Computed values

| formula | symmetry | case | functional | remark | result |
|---|---|---|---|---|---|
| β-ditantalum nitride | - | - | DFT (r2SCAN) | - | electronic density of states near the Fermi level (within about 0.2 eV) 0.325 states/eV per atom |
| Sc4RhCo3 | P4/mmm | - | DFT (r2SCAN) | doubtful: the average over energy may be far from the value at the Fermi level itself, and can even change the other way | electronic density of states near the Fermi level (within about 0.2 eV) 0.418 states/eV per atom |
| AuCo₂In₃Ni₄ | #6 | - | DFT (PBEsol) | - | electronic density of states near the Fermi level (within about 0.2 eV) 1.075 states/eV per atom; spin polarization near the Fermi level -54.28 %; largest local spin magnetic moment μ_spin 1.849 μB |
| Ti3SnN | Cmcm | - | HISS | - | electronic density of states near the Fermi level (within about 0.2 eV) 0.379 states/eV per atom |
| Al4N2AsSb | Pmm2 | -1% biaxial strain in the (100) plane | r2SCAN+SOC | - | electronic density of states near the Fermi level (within about 0.2 eV) 0.213 states/eV per atom |
| GeLa₂SiZn₆ | #38 | - | HISS | - | electronic density of states near the Fermi level (within about 0.2 eV) 0.179 states/eV per atom |
| Ag₂CoNi | #187 | - | DFT (LDA) | - | electronic density of states near the Fermi level (within about 0.2 eV) 1.185 states/eV per atom; spin polarization near the Fermi level -61.38 %; largest local spin magnetic moment μ_spin 1.699 μB |
| CdCu₃Pd | #15 | - | DFT (PBEsol) | - | electronic density of states near the Fermi level (within about 0.2 eV) 0.307 states/eV per atom |
| NiCoSn8 | C222 | on the lattice of NiAuSn8 | DFT (PBEsol) | - | electronic density of states near the Fermi level (within about 0.2 eV) 0.516 states/eV per atom |
| Co₂Ga₃Zr₃ | #189 | +6.75% shear, axes [11̄00] and [0001] | vdW-DF-C09 | - | electronic density of states near the Fermi level (within about 0.2 eV) 0.583 states/eV per atom |
| CoNi3Cu2 | P3m1 | - | DFT (r2SCAN) | - | electronic density of states near the Fermi level (within about 0.2 eV) 0.846 states/eV per atom; spin polarization near the Fermi level -64.12 %; largest local spin magnetic moment μ_spin 1.919 μB |
| cubic O₃SrTa | - | - | hybrid DFT (HSE06) | - | electronic density of states near the Fermi level (within about 0.2 eV) 0.186 states/eV per atom |
| AlIn₄N₃P₂ | #8 | - | hybrid DFT (HSE06) | - | electronic density of states near the Fermi level (within about 0.2 eV) 0.020 states/eV per atom |
| Cu₃InSe₆ | #65 | - | DFT (PBEsol) | - | electronic density of states near the Fermi level (within about 0.2 eV) 0.696 states/eV per atom |
| Ge₂Nb₂Si₄W | #12 | [001] axis strained uniaxially by +3% | WC | - | electronic density of states near the Fermi level (within about 0.2 eV) 0.281 states/eV per atom |
| Se₄Te₂Zr₃ | #12 | - | OFR2 | - | electronic density of states near the Fermi level (within about 0.2 eV) 0.085 states/eV per atom |
| Al₆CoNbW | #3 | - | DFT (PBEsol) | - | electronic density of states near the Fermi level (within about 0.2 eV) 0.517 states/eV per atom |
| Cl₆CuNi | #148 | - | WC | - | electronic density of states near the Fermi level (within about 0.2 eV) 1.085 states/eV per atom |
| Fe4IrAl5 | P4/mmm | -0.8% biaxial strain in the (001) plane | MGGAC | - | electronic density of states near the Fermi level (within about 0.2 eV) 0.837 states/eV per atom; spin polarization near the Fermi level -60.37 %; largest local spin magnetic moment μ_spin 2.218 μB |
| Ni₇W | #225 | - | hybrid DFT (HSE06) | doubtful: the run may have ended in a false, metastable or unconverged electronic or spin state | electronic density of states near the Fermi level (within about 0.2 eV) 0.525 states/eV per atom; spin polarization near the Fermi level -24.43 %; largest local spin magnetic moment μ_spin 1.167 μB |
| Cu₂DySi₂ | #139 | - | PBEsol+SOC | doubtful | electronic density of states near the Fermi level (within about 0.2 eV) 1.587 states/eV per atom |
| Pb7Si | P-4m2 | - | TM | doubtful | electronic density of states near the Fermi level (within about 0.2 eV) 0.289 states/eV per atom |
| SnSiAs2 | I-42d | - | DFT (r2SCAN) | - | electronic density of states near the Fermi level (within about 0.2 eV) 0.086 states/eV per atom |
| PbZn2SnSe4 | Pmmm | on the lattice of PbZn2SnS4 | revTPSS | - | electronic density of states near the Fermi level (within about 0.2 eV) 0.205 states/eV per atom |
| CuInPd₂ | #123 | -2% isotropic strain within the (110) plane | TM | - | electronic density of states near the Fermi level (within about 0.2 eV) 0.214 states/eV per atom; mean Fermi velocity ⟨vF⟩ 6.449 10⁵ m/s |
| Ni₂Pd | #12 | - | DFT (PBEsol) | - | electronic density of states near the Fermi level (within about 0.2 eV) 1.622 states/eV per atom; spin polarization near the Fermi level -80.52 %; largest local spin magnetic moment μ_spin 0.737 μB |
| La2Pd4GaAl3 | P-4m2 | - | DFT (r2SCAN) | - | electronic density of states near the Fermi level (within about 0.2 eV) 0.636 states/eV per atom |
| WHfTe4 | Cm | on the lattice of WVTe4 | r2SCAN+SOC | - | electronic density of states near the Fermi level (within about 0.2 eV) 0.547 states/eV per atom |
| C₄Ti₂VZr | #12 | -1.2% isotropic strain within the (001) plane | DFT (r2SCAN) | doubtful: the average over energy may be far from the value at the Fermi level itself, and can even change the other way | electronic density of states near the Fermi level (within about 0.2 eV) 0.264 states/eV per atom |
| CoIrNiSi₆ | #156 | - | DFT (r2SCAN) | - | electronic density of states near the Fermi level (within about 0.2 eV) 0.225 states/eV per atom |
| BiC₂ZnZr₄ | #187 | -2% isotropic strain within the (101̄0) plane | DFT (r2SCAN) | - | electronic density of states near the Fermi level (within about 0.2 eV) 0.528 states/eV per atom; E(ε) − E(0) 9.998 meV/atom; average in-plane stress (tensile positive) -4.589 GPa |
| Cu₂Ga₄In | #12 | - | vdW-DF-cx | - | electronic density of states near the Fermi level (within about 0.2 eV) 0.321 states/eV per atom |